Computed values

densified amorphous SiO2, reaction Si-O + H2 → Si-H + H-O of one molecule with one Si-O bond, at one 1.63 Å bond picked as typical, with the attacked Si bonded to 4 O, and the leaving O to 2 Si at an angle of 131° to the bond by rev-vdW-DF2 on r2SCAN+rVV10 geometries (remark: barely checked against measurements; the glass is a bond-switching model; probably about 0.2 eV too low, to judge by coupled cluster on molecules; a higher saddle may lie on the way) -> transition-state energy (relative to the free gas and the empty glass) 2.62 eV, activation barrier (from the molecule's lowest state beside the bond) 2.60 eV
bare WC(0001), ending in W, ordered monolayer of the carboxylic acid C7H6O2 (R-COOH → RCOO* + ½ H2, R = phenyl), 4.55 molecules per nm², 2 per cell by rev-vdW-DF2 (remark: this kind of calculation missed its lab check; such tilts were far too large) -> mean tilt of the tails from the surface normal 10 degrees
β-Ga2O3 (C2/m), Al on Ga's site next to Ca on Ga's site, charge +1, spin 1, on the Ga site with 6 O at a mean 2.00 Å and the Ga site with 6 O at a mean 2.00 Å, about C1 symmetry, nucleus: Ga with 6 O at 1.93 to 2.07 Å, 2.07 Å from the atom with the most spin by r2SCAN on HSE06 geometries (remark: the isotropic part lacks core polarization; in a test radical the isotropic part was over 25% off the all-electron value) -> isotropic ⁶⁹Ga hyperfine coupling a -22.1 MHz, axial ⁶⁹Ga hyperfine coupling b (A∥ = a + 2b) -0.30 MHz
germanium, complex of a lattice vacancy and In at a substitutional site, at the measured lattice, charge 0, spin 1/2, about C2h symmetry, nucleus: Ge with 3 Ge at 2.45 to 2.49 Å and 1 In at 2.90 Å, 3.8 Å from the atom with the most spin, mean of 4 alike by HSE06 (remark: probably depends on the cell's size; sensitive to the k-mesh) -> net spin on the atom (in its Voronoi cell) 0.033 electrons, net s spin on the atom (in its PAW sphere) 0.004 electrons, net p spin on the atom (in its PAW sphere) 0.017 electrons
amorphous In-Ga-Zn oxide (In:Ga:Zn = 1:1:4), O atom (neighbours Ga at 1.94 Å (which has 4 O), Ga at 1.97 Å (4 O), Zn at 2.05 Å (4 O), In at 2.28 Å (6 O); 3.81 Å from the defect) at an O vacancy with one H 3.6 Å away (charge -1; as H on metal; the missing O was bonded to 2 In and 2 Zn; the metals nearest to the vacant site are In at 1.8 Å, In at 2.1 Å, Zn at 2.3 Å, Zn at 2.4 Å and In at 3.5 Å) by LAK on r2SCAN geometries (remark: such values missed their lab check; a learned potential made the glass; it may ionize in a larger cell; metals trap two of the electrons, and in HSE06 such forms are almost never as stable as charge +1) -> quadrupole coupling C_Q of ¹⁷O -2.74 MHz, field-gradient asymmetry η 0.41
gallium aluminum phosphide Ga<sub>3</sub>AlP<sub>4</sub> (#215), substitutional La on the Ga site, ordered compound, μ<sub>i</sub> set to the pure elements by HSE06 (remark: a hybrid suits this metal reservoir poorly; not checked against measurements) -> formation energy with Fermi level in mid gap 0.40 eV, most stable charge with Fermi level in mid gap 0.00 e, formation energy with Fermi level at valence band top (charge 0) 0.40 eV
Rh(cod)* + O* ⟶ Rh(cyclo[CCH<sub>2</sub>CH<sub>2</sub>CHCHCH<sub>2</sub>CH<sub>2</sub>CH])* + OH* over rhodium(100), cod: 1,5-cyclooctadiene by harmonic transition-state theory on optB88-vdW//rev-vdW-DF2 (remark: the same calculation in rev-vdW-DF2 missed its lab check on barriers) -> log10 of the forward rate constant in s⁻¹ (200 °C, per site at unit coverages) 4.8, log10 of the forward rate constant in s⁻¹ (300 °C, per site at unit coverages) 6.1, log10 of the forward rate constant in s⁻¹ (400 °C, per site at unit coverages) 6.9, log10 of the backward rate constant in s⁻¹ (300 °C, per site at unit coverages) 5.9
fluorinated m-HfO<sub>2</sub>(-111) (18.3 F/nm²), one impact of a neutral 25 eV Cl atom, normal incidence at 0 K, aimed 0.1 Å off the highest Hf, the path missing an F 1.8 Å above the top by 0.54 Å and a top-level Hf by 0.10 Å by r2SCAN molecular dynamics (remark: one trajectory, not a mean) -> greatest recoil energy of any of the slab's F atoms 14.11 eV
N on Si's site near the interface of pseudomorphic Si0.75Ge0.25 on Si(001), 2.4 Å into the Si0.75Ge0.25 from interface 1, at a site bonded to 4 Si by r2SCAN (remark: one site in one model; one charge is only metastable; the same calculation in HSE06 missed its lab check) -> transition level above valence band of Si0.75Ge0.25 (+1/0) -0.10 eV
aqueous cleavage of the Sn-O bond of Sn(OH)3-OIn(OH)2(H2O) (a cluster model of an oxide of In, Ga, Zn or Sn, such as IGZO or ITO) by oxalic acid, 3 additional explicit water molecules, 1 M etchant, pathway in which the metal first binds the incoming group by r2SCAN-D4/SMD//B3LYP-D4 (remark: this method missed its lab check; includes the metal's uptake of water; the metal may hold too few waters; forms with a further bridge, which can be much lower, were left out) -> Gibbs energy of the reactant complex relative to the separated reactants (25 °C) -59.5 kJ/mol, Gibbs energy of the first transition state relative to the separated reactants (Sn-O forms, 25 °C) -52.9 kJ/mol, Gibbs energy of the intermediate relative to the separated reactants (with the bond whole and a new group other than water on the metal, 25 °C) -116.7 kJ/mol, Gibbs energy of the second transition state relative to the separated reactants (Sn-O breaks and H transfer, 25 °C) -49.7 kJ/mol, Gibbs energy of the product complex relative to the separated reactants (25 °C) -102.3 kJ/mol
indium zinc oxide (amorphous, 1 In per 2 Zn), In atom (bonded to 5 O; 3.96 Å from the defect) at an O vacancy with one H 2.4 Å away (charge -1; as H on metal; the missing O was bonded to 2 In and 2 Zn; the metals nearest to the vacant site are In at 1.8 Å, Zn at 2.2 Å, In at 2.4 Å, Zn at 2.4 Å and Zn at 3.5 Å) by HSE06 on r2SCAN geometries (remark: such values missed their lab check, which had only other elements; a learned potential made the glass; it may ionize in a larger cell; metals trap two of the electrons, and in HSE06 such forms are almost never as stable as charge +1) -> quadrupole coupling C_Q of ¹¹⁵In 300 MHz
initially bare GaN(10-10), after adsorbing 3.0 HBr per nm², 0.99 nm² cell by HSE06//r2SCAN+rVV10 -> shift of the vacuum level from the unmodified surface (against the potential deep in the slab) 1.11 eV
wurtzite AlN (P63mc), Si on Al's site next to interstitial N, charge 0, Cs symmetry, local vibrational mode: the 2nd highest of 2 by r2SCAN (remark: may lie within the host's longitudinal optical band) -> harmonic wavenumber 910 cm-1
reaction Cu(P(CH3)3)(acac)* → Cu(CH3C(O)CHC(CH2)O)(P(CH3)3)* + H* on Al-terminated θ-CuAl2(001) precovered with 5.5 C2H5 per nm², 1.83 nm² cell, acac: acetylacetonate by rev-vdW-DF2 (remark: the surface itself rearranges; the layer rearranges into a higher form than its reference, and a lower one may exist) -> C-H distance in the transition state (breaking bond) 1.60 Å, magnitude of the transition state's imaginary frequency (rigid slab) 1220 cm-1, net Bader charge on the adsorbate in the transition state -3.25 e, zero-point correction to the forward barrier -0.14 eV
gaseous ZrCl4(NHMe2), name: tetrachloro(dimethylamine)zirconium by binary-encounter-Bethe (BEB) theory on G0W0 levels//ωB97X-D3(BJ) (remark: not checked against measurements) -> total electron-impact ionization cross section at 12 eV 0.323 Å², total electron-impact ionization cross section at 15 eV 3.67 Å², total electron-impact ionization cross section at 20 eV 10.0 Å², total electron-impact ionization cross section at 30 eV 18.5 Å², total electron-impact ionization cross section at 50 eV 25.2 Å², total electron-impact ionization cross section at 70 eV 26.5 Å²
surface AlH(CH<sub>3</sub>)<sub>2</sub> splitting into AlH(CH<sub>3</sub>) and CH<sub>3</sub>, all adsorbed, on Al/Sc-terminated Al<sub>3</sub>Sc(111) precovered with 8.6 CH<sub>3</sub> per nm², A = 1.16 nm² by harmonic transition-state theory on optB88-vdW//rev-vdW-DF2 (remark: the same calculation in rev-vdW-DF2 missed its lab check on clean surfaces' barriers) -> log10 of the forward rate constant in s⁻¹ (200 °C) -7.8, log10 of the forward rate constant in s⁻¹ (300 °C) -4.6, log10 of the forward rate constant in s⁻¹ (400 °C) -2.4, log10 of the reaction probability per collision from the gas (300 °C, if the layer doesn't block it) -15.6